DFT results

C4H8Cl2N8Zn (space group P21/c), at 3 GPa by HSE06+D3(BJ) => effective mass of electrons 2.09 m_e
BCdCl2O3TlZn (space group R3, no. 146), 0.5 GPa by r²SCAN => cell volume per atom 22.4 Å³/atom